FeTi2O5 (Cmcm), temperature: 300, mass of: Fe, mass: 88.9; Boltzmann equation in the hybrid HSE06, with Fe's mass set to 88.9; mean frequency-normalised phonon broadening at 300 K from HSE06 Boltzmann transport with one element's atomic mass artificially changed: 3.52 %; wave-like tunneling fraction of κ_L at 300 K from the HSE06 Boltzmann transport equation with one element's atomic mass altered: 9.95 %; relative contribution of four-phonon processes to the scattering of heat-carrying modes at 300 K, from the HSE06 Boltzmann transport equation with the atomic mass of one element modified: 8.3 %; MFP above which phonons carry half of the heat at 300 K (HSE06 Boltzmann transport, mass of one element altered): 49.2 nm